r²SCAN predicts that RhMn5 in Cmmm has a nearest-neighbour Mn–Mn distance of 2.67 Å and a minimum manganese–rhodium bond distance d_min of 2.68 Å.
HSE predicts that CrCa6N5 in P63/mcm has a calculated bandgap of 2.02 eV.